Calculated properties

Q: What does r2SCAN+rVV10 give for wz-Al₀.₆₇Sc₀.₃₃N with a cation-site Lu concentration of 16.7% (stress-free, one quasi-random Al24Sc16Lu8N48 cell)?
A: The mass density is 4.820 g/cm^3, the effective frequency of polar phonons polarized perpendicular to c is 576 cm-1 and the effective IR-active phonon frequency for E ∥ c is 425 cm-1.

Q: What does r2SCAN+rVV10 give for Al/Ta co-doped tetragonal HfO₂ (P42/nmc) with 6.25% Al and 6.25% Ta on the cation sites (clamped to the polar phase's (001) plane at 0% biaxial strain, in its own lowest orientation, one quasi-random Hf28Al2Ta2O64 cell) (remark: the tetragonal cell is distorted, and is tetragonal only on average)?
A: The mass density is 10.103 g/cm^3 and the effective infrared-active mode frequency is 279 cm-1.

Q: What does r2SCAN+rVV10 give for polar orthorhombic (Pca21) Hf0.5Zr0.5O2 with Al on 12.5% of the cation sites and W on 6.25% of the cation sites (stress-free, one quasi-random Hf13Zr13Al4W2O64 cell)?
A: The mass density is 7.854 g/cm^3 and the effective infrared-active mode frequency is 281 cm-1.

Q: What does rev-vdW-DF2 give for solid Co(C10H20N3S2)3 (C10H20N3S2 has SMILES CCN(CC)C(=S)N=C([S-])N(CC)CC) (molecular crystal, space group P21/c, 4 formula units per primitive cell)?
A: The ρ is 1.378 g/cm^3 and the unique-axis cell parameter is 42.632 Å.

Q: What does r2SCAN+rVV10 give for wz-AlN with a cation-site Fe concentration of 4.17% (stress-free, one quasi-random Al46Fe2N48 cell)?
A: The mass density is 3.360 g/cm^3, the effective frequency of polar phonons polarized perpendicular to c is 672 cm-1 and the effective IR-active phonon frequency for E ∥ c is 617 cm-1.

Task: estimate the r2SCAN+rVV10 result for Sc-doped monoclinic HfO₂ (P21/c) with Sc on 6.25% of cation sites and charge-compensating vacancies on 1.56% of O sites (clamped to the polar phase's (001) plane at 0% biaxial strain, in its own lowest orientation, one quasi-random Hf30Sc2O63 cell).
Answer: mass density 9.844 g/cm^3 and effective infrared-active mode frequency 348 cm-1

Q: What does r2SCAN+rVV10 give for Y-doped monoclinic HfO₂ (P21/c) with Y on 12.5% of cation sites and charge-compensating vacancies on 3.12% of O sites (clamped to the polar phase's (001) plane at 0% biaxial strain, in its own lowest orientation, one quasi-random Hf28Y4O62 cell)?
A: The mass density is 9.484 g/cm^3 and the effective infrared-active mode frequency is 339 cm-1.

Q: What does rev-vdW-DF2 give for solid C2H4Cl6Ge2 (SMILES [Cl][Ge]([Cl])([Cl])[CH2][CH2][Ge]([Cl])([Cl])[Cl]) (molecular crystal, space group P21/c, 2 formula units per primitive cell, hypothetical packing copied from the Si analogue)?
A: The ρ is 2.293 g/cm^3, the unique-axis cell parameter is 9.528 Å and the lowest optic mode frequency at the Brillouin-zone centre is 29 cm-1.

Q: What does PBEsol give for F randomly substituted for C in cubic tantalum carbide (TaC) in Fm3̄m, no. 225 (2.9 per 100 lattice sites, or 6% of the C sites)?
A: The ρ is 14.5 g/cm^3 and the volume change relative to the perfect crystal with the same number of lattice sites (uncertainty at least 0.5 percentage points) is 1.3 %.

Task: estimate the r2SCAN+rVV10 result for non-crystalline In₂O₃ (remark: a learned potential made the glass).
Answer: mass density 7.13 g/cm^3

Task: estimate the r2SCAN+rVV10 result for tetragonal (P42/nmc) ZrO2 with Gd on 6.25% of the cation sites, Si on 3.12% of the cation sites and compensating vacancies on 1.56% of the O sites (stress-free, one quasi-random Zr29Gd2SiO63 cell).
Answer: mass density 6.156 g/cm^3 and effective infrared-active mode frequency 250 cm-1

Task: estimate the PBEsol result for vacancies created by randomly removing Si atoms in rhombohedral calcium disilicide (CaSi₂) in R3̄m, no. 166 (6.1 per 100 lattice sites, or 9% of the Si sites).
Answer: ρ 2.42 g/cm^3 and volume change relative to the perfect crystal with the same number of lattice sites (uncertainty at least 0.5 percentage points) -2.2 %